First-principles data

the WGeSi(100) surface (C2/m) (film thickness 16.0 Å) was studied in PBEsol, where its density of electronic states g(E) within roughly 0.2 eV on either side of the Fermi level equals 0.519 states/eV per atom.
Within r²SCAN, the (11-20) surface of Ti (P6/mmm) (4.6 Å film) is found to have a density of electronic states g(E) within roughly 0.2 eV on either side of the Fermi level of 2.285 states/eV per atom.
Within AM05, the TiNbRu2(110) surface (P4/mmm) (film thickness 4.3 Å) (remark: doubtful) is found to have a density of electronic states g(E) within roughly 0.2 eV on either side of the Fermi level of 0.815 states/eV per atom.
the FeCo3B2(110) surface (Fmm2) (film thickness 5.5 Å) was studied in PBE, where its density of electronic states g(E) within roughly 0.2 eV on either side of the Fermi level equals 0.908 states/eV per atom, its spin polarization around the Fermi energy equals -54.03 % and its maximum atom-resolved spin moment equals 2.517 Bohr magnetons.
An atomically thin sheet of NbO2 (P63/mmc) (3-layer slab) was studied in r²SCAN, where its density of electronic states g(E) within roughly 0.2 eV on either side of the Fermi level equals 0.749 states/eV per atom.
Within PBEsol, the ScRuGe(10-10) surface (P-62m) (film thickness 17.8 Å) is found to have a density of electronic states g(E) within roughly 0.2 eV on either side of the Fermi level of 0.493 states/eV per atom.
the NaCl-type YSe(001) surface (film thickness 14.2 Å) was studied in PBE, where its density of electronic states g(E) within roughly 0.2 eV on either side of the Fermi level equals 0.436 states/eV per atom.
the fcc Sc(111) surface (film thickness 8.1 Å) was studied in SCAN, where its density of electronic states g(E) within roughly 0.2 eV on either side of the Fermi level equals 2.143 states/eV per atom.